First-principles data

KRbSe2O8F2 in P1 | PBEsol | average volume per atom 16.9 Å³/atom